Calculated properties

* Ba4PbBi3O12 in R-3: r2SCAN average volume per atom 16 Å³/atom